Sr₅Bi₃O (space group Fmmm), neutral missing Sr atom (site 3 of 3), vs. pure elements, 36 atoms/cell by PET-OMat-S (machine-learned potential) => defect formation enthalpy ΔHf 2.6 eV
Zr₄MoIn₃ (space group P4/mmm), neutral Zr on the Mo site, vs. pure elements, 32 atoms/cell by HSE06 (remark: doubtful: it includes the strain energy of another functional's geometry) => defect formation enthalpy ΔHf 0.9 eV
LiSrCrF₆ (space group P312), neutral Cr self-interstitial, vs. pure elements, 27 atoms/cell by MS-B86bl (remark: doubtful: it includes the strain energy of another functional's geometry) => defect formation enthalpy ΔHf 3.5 eV
InGa₅AlAs₇ (space group R3m), neutral missing As atom (site 5 of 7), vs. pure elements, 42 atoms/cell by TM (remark: doubtful: it includes the strain energy of another functional's geometry) => defect formation enthalpy ΔHf 1.7 eV
Ga₄N₂PAs (space group Pm), neutral missing P atom, vs. pure elements, 32 atoms/cell by BEEF-vdW (remark: doubtful: it includes the strain energy of another functional's geometry) => defect formation enthalpy ΔHf 0.3 eV
KThCuS3 (space group Cmcm), neutral Cu vacancy, 36-atom cell, from the pure elements by r2SCAN => defect formation enthalpy ΔHf 1.5 eV
Nb₃Mo₃CoAl (space group R3), neutral interstitial N atom, vs. pure elements, 32 atoms/cell by HSE06 (remark: doubtful: it includes the strain energy of another functional's geometry) => defect formation enthalpy ΔHf -0.3 eV
Au₄Ag₃Bi (space group Pmma), neutral Au on the Ag site (site 1 of 3), vs. pure elements, 32 atoms/cell by SCAN+rVV10 (remark: doubtful: it includes the strain energy of another functional's geometry) => defect formation enthalpy ΔHf 0.1 eV
MgZn5SSe5 (space group Pm), neutral Se vacancy (site 2 of 5), 24-atom cell, from the pure elements by LDA (remark: doubtful: it includes the strain energy of another functional's geometry) => defect formation enthalpy ΔHf 4.1 eV
Ca₂PdCuAl₄ (space group Amm2), neutral missing Al atom (12-fold site), vs. pure elements, 32 atoms/cell by HSE06 (remark: doubtful: it includes the strain energy of another functional's geometry) => defect formation enthalpy ΔHf 1.9 eV
Ga₂Al₅P₅As₂ (space group Cm), neutral missing Al atom (site 5 of 5), vs. pure elements, 28 atoms/cell by PBEsol => defect formation enthalpy ΔHf 4.6 eV
Ba₂SrV₂O₈ (space group R3̄m), neutral O self-interstitial, vs. pure elements, 26 atoms/cell by rSCAN (remark: doubtful: it includes the strain energy of another functional's geometry) => defect formation enthalpy ΔHf 3.4 eV